With revPBE+D3(BJ), we obtain for Mg4As2S (P-6m2) a volume of 25.8 Å³/atom.